Calculated properties

Ga2Al2BAs5 (R3m), +1% biaxial strain in the (10-10) plane; DFT (r2SCAN); c: 48.44 angstrom; ρ: 4.502 g/cm3; mean nearest-neighbour (NN) spacing: 2.340 angstrom; shortest As–neighbor distance in the first coordination shell: 2.075 angstrom; first-shell As bond distance (max.): 2.489 angstrom; lattice strain Δd/d_0 of the (101̄0) planes: -0.594 %